Simulation summary

Compound; Case; Method; Remark; Voronoi spin population of the atom [electrons]
diamond cubic Si; complex of interstitial carbon and a substitutional zinc atom, charge -1, spin 1/2, about C2v symmetry, nucleus: Si with 1 C at 1.80 Å and 3 Si at 2.33 to 2.46 Å, 1.8 Å from the atom with the most spin, mean of 2 alike; r²SCAN on HSE06 geometries; a lower, rearranged state exists; 0.005